Q: What does DFT (r2SCAN) give for Pb on Ru's site at the I2 stacking fault on (0001) in Ru in P63/mmc (remark: this method missed its lab check; the reference site may not be converged)?
A: The Δγ per 1% of sites (dilute random solution estimate) is -54.6 mJ/m².